Computed values

VTl2F4 (I4/mmm, No. 139) by r2SCAN meta-GGA → average DOS within approximately ±0.4 eV of the Fermi level 0.380 states/eV per atom, spin polarisation of the electronic states near the Fermi level 69.56 %, highest spin magnetic moment among all atomic sites 2.536 μB
Nb4AlGeC2 (P-6m2, No. 187), neutral niobium-on-germanium antisite (Nb_Ge), pure-element reservoirs, 32-atom supercell by r2SCAN meta-GGA → energy of formation 1.78 eV
Nb6WRh (I4/mmm, No. 139) by r2SCAN meta-GGA → average DOS within approximately ±0.4 eV of the Fermi level 0.745 states/eV per atom
Ga3Al5PAs7 (Pm), neutral As vacancy (site 7 of 7), 32-atom cell, from the pure elements by SevenNet-0+D3(BJ) (machine-learned potential) → energy of formation 2.92 eV